GeP<sub>2</sub> (Pbam), As dopant on a P site, Wyckoff site 4h, x = 0.11, y = 0.61, z = 0.5, growth conditions giving the lowest defect formation energy / r2SCAN+rVV10 with HSE06 band edges / ΔE<sub>f</sub>(q = 0) with the Fermi energy at the VBM -0.10 eV